Within r2SCAN+rVV10, the Co_3 cluster on the clean wurtzite ZnO(10-10) surface (best structure from the search, no reaction with the substrate) (remark: this method missed its lab check; rests on an intact structure that is metastable against reacting with the surface; the reference is hcp Co, though this method puts fcc lower) is found to have an energy per atom above the bulk-metal reference of 1.83 eV.